MACE-MPA-0 (machine-learned potential) predicts that the Co-Pd-Ni compound CoPdNi in P3m1, trigonal has an enthalpy of formation of 0.08 eV/atom. PBE+D3(BJ) predicts that the lithium aluminum gallium arsenide Li<sub>2</sub>AlGa<sub>2</sub>As in P3m1, trigonal (remark: doubtful: it includes the strain energy of another functional's geometry) has an enthalpy of formation of -0.27 eV/atom. DFT (r2SCAN) predicts that LiNa<sub>2</sub>N<sub>3</sub>C<sub>3</sub>O<sub>3</sub> in Cm, monoclinic (remark: doubtful: it includes the strain energy of another functional's geometry) has an enthalpy of formation of -1.08 eV/atom. MACE-MPA-0+D3(BJ) (machine-learned potential) predicts that Ti4Ni4SiGe3 in P-43m has an enthalpy of formation of -0.68 eV/atom. MS2 predicts that Si<sub>5</sub>GeSn<sub>4</sub> in Cm, monoclinic (remark: doubtful: it includes the strain energy of another functional's geometry) has an enthalpy of formation of 0.14 eV/atom. DFT (r2SCAN) gives the tin tungsten oxide SnWO<sub>5</sub> in Pmc2<sub>1</sub>, orthorhombic an enthalpy of formation of -1.95 eV/atom. PET-MAD-S 1.6 (machine-learned potential) predicts that HfSnS2Se2 in P2/m (remark: doubtful: it includes the strain energy of another functional's geometry) has an enthalpy of formation of -1.05 eV/atom. PET-OMat-S (machine-learned potential) gives MoRe in R-3m an enthalpy of formation of 0.20 eV/atom. Measurements on MgAl2O4 (Fd-3m) find a formation enthalpy of -2288 kJ/mol (spinel, 298 K). MACE-MPA-0+D3(BJ) (machine-learned potential) predicts that magnesium aluminate spinel has an enthalpy of formation of -3.21 eV/atom. SevenNet-0 (machine-learned potential) predicts that the magnesium zinc oxide MgZnO<sub>2</sub> in I4<sub>1</sub>/amd, tetragonal has an enthalpy of formation of -2.04 eV/atom. SevenNet-0 (machine-learned potential) predicts that the Ru-Ir-Ni-Al compound RuIr<sub>2</sub>NiAl<sub>4</sub> in R-3m, rhombohedral has an enthalpy of formation of -0.86 eV/atom. DFT (LDA) gives the scandium aluminum oxide ScAl<sub>3</sub>O<sub>6</sub> in R3, rhombohedral (remark: doubtful: it includes the strain energy of another functional's geometry) an enthalpy of formation of -3.49 eV/atom.